Formula & Space group & System & Method & Remark & Result \\
\hline
ferroelectric lithium niobate & R3c, No. 161 & palladium incorporated on the niobium sublattice & r2SCAN with HSE06 band edges & less sure for a partly filled d or f shell; a charge may not be stable; the carriers may be the host's own; the host's gap is unsure & transition level above valence band (-4/-5) 4.74 eV; transition level below conduction band (-4/-5) 0.29 eV \\
monoclinic gallium oxide & - & potassium incorporated on the gallium sublattice, Ga site, CN = 6 (O), d$_{avg}$ = 2.00 Å, M = 1 μB (q = +1), 0 μB (q = 0) & r2SCAN & the same atoms are lower as another defect; this method missed its lab check & transition level above valence band (+1/0) 0.33 eV; transition level below conduction band (+1/0) 2.69 eV \\